Simulation summary

| Formula | System | Method | Remark | Result |
|---|---|---|---|---|
| amorphous Ga-Zn oxide (Ga:Zn = 2:1) | O atom (bonded to 3 Ga; 3.43 Å from the defect) at an O vacancy (charge +2; the missing O was bonded to 3 Ga; nearest metals Ga at 2.5 Å, Ga at 3.3 Å, Zn at 3.3 Å, Zn at 3.4 Å and Ga at 3.5 Å) | r2SCAN meta-GGA | not checked against measurements; a learned potential made the glass; includes a lasting rearrangement of the glass; without the cell's charged background, about 0.2 eV higher per unit of positive charge; with the core hole its sign may differ | initial-state oxygen 1s core-electron binding energy minus its mean value in the film without defects 0.81 eV; initial-state ΔBE(O 1s) vs. the same atom without the defect 0.42 eV |
| low quartz (O2Si) | complex formed by a Si monovacancy and interstitial H, net spin 1 μB at charge 0 and 0 μB at charge -1, in a metastable form at charge -1 | r2SCAN meta-GGA | - | mass-weighted displacement ΔQ between charge states 0 and -1 4.02 amu^½ Å; largest single-atom relaxation between charge states 0 and -1 0.53 Å |
| amorphous indium zinc oxide with an atomic In:Zn ratio of 2:1 | In atom (bonded to 6 O at 2.09 to 2.40 Å), defect-free, quenched sample 6 | r2SCAN meta-GGA | such values missed their lab check, which had only other elements; a learned potential made the glass | indium-115 quadrupolar coupling C_Q -271 MHz; η (EFG) 0.71 |
| Ge–H cleavage through H3PO4-assisted water attack on GeH3-H in aqueous solution | 3 further explicit waters, etchant at 1 mol/L, direct path with no adduct | r2SCAN-D4/SMD//B3LYP-D4 | this method missed its lab check | complexation free energy at 25 °C (reactant complex minus separated reactants) 31.6 kJ/mol; G(TS) − ΣG(isolated reactants) at 25 °C for Ge–O formation and Ge–H scission with transfer of 2 H 149.4 kJ/mol; Gibbs free energy change from the separated reactants to the product complex at 25 °C 18.8 kJ/mol |